{"compound": "Ba₃Ga₂N₄", "space_group": "Pnna, No. 52", "method": "r2SCAN+rVV10", "shear modulus μ [GPa]": 33, "elastic modulus (E) [GPa]": 88}
{"compound": "Ca₃F₄₀HgTi₈", "space_group": "Cm, No. 8", "method": "PBE0", "magnetization M [μB per atom]": 0.00}
{"compound": "Nb3Ga2", "space_group": "P4/mbm", "method": "r2SCAN", "E_form [eV per atom]": -0.45}
{"compound": "antiperovskite InLa₃N", "system": "(100)-oriented surface", "method": "r2SCAN+rVV10", "surface energy [J m⁻²]": 1.04}
{"compound": "Ca₅Mg", "space_group": "P-62m, No. 189", "method": "r2SCAN", "crystallographic density Dx [g/cc]": 1.59, "energy above the convex hull of competing phases [meV/atom]": 39, "E_coh [eV per atom]": 2.01, "DOS at EF [per eV per atom]": 0.55}
{"compound": "LiNbO3-type ZnSnO3", "space_group": "R3c", "method": "HSE06 (on a learned potential's structures, which DFT didn't relax again where its forces were small, with any size correction from that potential's own relaxations, and in HSE06's lattice)", "HSE06 migration barrier of interstitial H along the lowest-energy path [eV]": 0.851}
{"compound": "2H-strontium nickelate", "method": "r2SCAN+U+rVV10, without spin-orbit coupling, over all directions", "effective mass of electrons [mₑ]": 1.63}
{"compound": "Sc6Ir7Ga16", "space_group": "Fm-3m", "system": "neutral Ga vacancy, Ga-rich", "method": "r2SCAN", "defect formation energy [eV]": 0.54}
{"compound": "In5Sn6", "space_group": "C2/m", "system": "face: (1 0 -1)", "method": "RPBE", "remark": "on (10−1)", "E_pzc from RPBE [V]": -0.89, "areal double-layer capacitance Cdl from DFT-RPBE [μF/cm²]": 17.6}
{"compound": "Mg₅Pr", "space_group": "P6/mmm, No. 191", "method": "revTPSS", "mean atomic volume [A^3/atom]": 25.3}
{"compound": "AgAlCd₂O₄", "space_group": "I-42m, No. 121", "method": "HSE06", "remark": "or more", "minimum same-k energy spacing from the lowest conduction band to the next near the conduction band minimum in HSE06 [eV]": 3}
{"compound": "AuPt₇", "space_group": "Fm-3m, No. 225", "system": "interstitial B atom (Bᵢ)", "method": "r2SCAN", "interstitial boron binding energy [eV]": 0.78, "volume occupied by a single inserted B atom [Å3]": 9.2, "ΔM_tot of the cell on adding one B atom [Bohr magnetons]": 0.00}
{"compound": "Ta2Nb5W5", "space_group": "C2/m", "method": "r2SCAN", "mean atomic volume [A^3/atom]": 17.0}
{"compound": "A15 V3Pd", "space_group": "Pm-3n", "system": "(100) surface", "method": "RPBE", "H adsorption energy (RPBE) [eV]": -0.778}
{"compound": "AgGeP₃Si", "space_group": "Cm, No. 8", "method": "HSE06", "calculated smallest direct gap [eV]": 0.40}
{"compound": "Mg3Rh2Hg", "space_group": "P4/mmm", "method": "r2SCAN", "calculated electronic band gap [eV]": 0.00}
{"compound": "ordered Mg₀.₈Zn₀.₂Se", "space_group": "R3m, No. 160", "system": "Sb at the Se position (Sb_{Se})", "method": "r2SCAN+rVV10, against HSE06's band edges", "donor ionization energy ΔED from the conduction band edge [eV]": 2.10, "acceptor transition level relative to the valence band maximum [eV]": 1.75, "ionization energy of the deepest defect level, measured from the nearer band edge [eV]": 1.30}
{"compound": "BMn₂Re", "space_group": "Cmcm, No. 63", "method": "r2SCAN", "bulk modulus B [GPa]": 202}
{"compound": "MgS₃Y₂", "space_group": "P-3m1, No. 164", "method": "r2SCAN", "E_form [eV per atom]": -2.03}
{"compound": "Tm3ZnN", "space_group": "Pnma", "system": "neutral N vacancy, N-rich", "method": "r2SCAN", "defect formation energy [eV]": 4.84}
{"compound": "BaGe₃Mg₄", "space_group": "P4/mmm, No. 123", "method": "r2SCAN+rVV10", "shear modulus μ [GPa]": 45, "elastic modulus (E) [GPa]": 106}
{"compound": "zinc orthosilicate-IV", "system": "Cu at the Zn position (Cu_{Zn})", "method": "the study of a defect (r2SCAN, against HSE06's band edges)", "mid-gap defect formation energy in the most favourable chemical-potential limit [eV]": 0.61}
{"compound": "wurtzite magnesium selenide", "space_group": "P6₃mc, No. 186", "method": "r2SCAN+rVV10", "E_form [eV per atom]": -1.46, "lab value": "MgSe (rocksalt, Fm-3m): formation enthalpy -272.3 kJ/mol, or -1.411 eV/atom (298 K)"}
{"compound": "BaO₆Te₂", "space_group": "Cmcm, No. 63", "method": "PBEsol", "calculated smallest direct gap [eV]": 2.17}
{"compound": "MgNi3B2", "space_group": "P6422", "system": "(20-21) surface, no spin", "method": "r2SCAN", "surface energy [J m⁻²]": 2.24}
{"compound": "Ag₄Al₄Sc₃", "space_group": "Immm, No. 71", "system": "(114)-oriented surface", "method": "r2SCAN", "surface energy [J m⁻²]": 1.24}
{"compound": "AsGePZn", "space_group": "I2₁2₁2₁, No. 24", "method": "r2SCAN+rVV10", "crystallographic density Dx [g/cc]": 4.84, "energy above the convex hull of competing phases [meV/atom]": 7, "E_coh [eV per atom]": 3.33}
{"compound": "ZnHfB4C16N16", "space_group": "P-3m1", "method": "r2SCAN+rVV10", "remark": "the magnetic order is undecided", "magnetization M [μB per atom]": 0.05}
{"compound": "Ca₂OP₂Sr₂", "space_group": "I4/mmm, No. 139", "method": "r2SCAN+rVV10", "shear modulus μ [GPa]": 47, "elastic modulus (E) [GPa]": 112}
{"compound": "L21 FeRu₂Sn", "system": "(110)-oriented surface", "method": "r2SCAN+rVV10", "electron work function [eV]": 4.56}
{"compound": "FeIrO₄", "space_group": "Cmmm, No. 65", "method": "r2SCANh", "calculated smallest direct gap [eV]": 0.82, "crystallographic density Dx [g/cc]": 8.23, "energy above the convex hull of competing phases [meV/atom]": -3}
{"compound": "HfN₃Sc₂", "space_group": "P-3m1, No. 164", "method": "PBEsol", "mean atomic volume [A^3/atom]": 11.2}